formula & space group & case & theory & remark & surface energy [J/m²] \\
\hline
Ni6Pt5Mn & Cmmm, orthorhombic & (010)-oriented surface, 16.8 Å slab & PBEsol & - & 2.31 \\
Zr2MnRh & P4/mmm & (110) surface, 6.8 Å film & r2SCAN & doubtful & 1.66 \\
GaAlSSe2 & Cc & (010) surface, 23.0 Å film & r2SCAN+SOC & doubtful: it includes the strain energy of another functional's geometry & 0.38 \\
Zn4PtLa5 & P4/mmm, tetragonal & (101)-oriented surface, 14.5 Å slab & PET-OMat-S (machine-learned potential) & - & 0.72 \\
Ru3Nb2Ti & P-3m1, trigonal & (11-20)-oriented surface, 8.8 Å slab & vdW-DF3-opt1 & doubtful: it includes the strain energy of another functional's geometry & 2.28 \\
CoCu3Al5 & I-4m2 & (100) surface, 8.0 Å film & PBEsol & - & 0.71 \\
Al2NiTb & Cmcm, orthorhombic & (001)-oriented surface, 3.4 Å slab & PET-OMat-S (machine-learned potential) & - & 1.59 \\
Hf3Ge2 & P4/mbm, tetragonal & (101)-oriented surface, 8.1 Å slab & optB88-vdW & doubtful: it includes the strain energy of another functional's geometry & 2.20 \\